Computed values

Within r²SCAN, a (110) slab of aluminum arsenide (AlAs) (thickness ≈ 8 Å) is found to have an ionization potential of 5.67 eV.

Within PBEsol, trigonal ordered Sn₀.₂₅Si₀.₂₅Ge₀.₅ (11-20) in P3m1 (8.2 Å layer with hydrogen surface passivation) is found to have an ionization potential of 4.69 eV.

Within LDA, a two-dimensional structure of 1T-hafnium diselenide in P-3m1 (1L nanosheet) is found to have an ionization potential of 5.73 eV.

Within revPBE, monoclinic Al₃PAsSb (010) in Cm (6.1-Å-thick slab) is found to have an ionization potential of 5.07 eV.

The (10-10) surface of wurtzite CdSe in P63mc (3.7 Å film) was studied in WC, where its ionization potential equals 5.57 eV. Experiment gives CdSe (wurtzite, P63mc) an ionisation energy of 6.62 eV (photothreshold).

tetragonal PNbS₄ (100) in I-4 (8.4-Å-thick slab) was studied in r²SCAN (remark: doubtful: the cells may differ in a second way, such as a distortion that only some of them made, so their differences needn't come from the stated change), where its ionization potential equals 6.26 eV.

The (100) face of tetragonal lithium cyanamide (Li₂CN₂) in I4/mmm (5.6-Å-thick slab) was studied in PBE, where its ionization potential equals 4.86 eV.

A two-dimensional structure of Sb₂SeTe₂ was studied in WC (remark: doubtful), where its ionization potential equals 5.58 eV.

Neutral As on the B site (As_B) in a sheet of boron arsenide (BAs) (32-atom simulation cell) was studied in RPBE+D3 (remark: doubtful), where its ionization potential equals 5.09 eV.

orthorhombic Ga₃AsSb₂ (010) in Imm2 (19.3-Å-thick slab) was studied in PBEsol+D3(BJ), where its ionization potential equals 4.48 eV.

Within PBE, tetragonal ordered CsCl₀.₂Br₀.₈ (100) in I4/m (22.6-Å-thick slab) is found to have an ionization potential of 5.16 eV.

Within HSE06@PBE, hexagonal cadmium sulfide (11-20) (10.3-Å-thick slab) is found to have an ionization potential of 6.72 eV. In experiments on CdS (P63mc), the ionisation energy is 7.21 eV.

Within PBEsol, the (100) surface of Sr2HfTiO6 in I4/m (5.6 Å film) is found to have an ionization potential of 5.39 eV.

Within r2SCAN+D3(BJ), the (100) face of orthorhombic lanthanum orthoantimonate (LaSbO₄) in Pbcn (8.1-Å-thick slab) is found to have an ionization potential of 6.87 eV.

Within PBEsol, the (110) surface of CsLi2Cl3 in Cmcm (14.6 Å film) is found to have an ionization potential of 6.96 eV.

Within rVV10, a sheet of AgNO2 in Imm2 (2 layers) is found to have an ionization potential of 6.64 eV.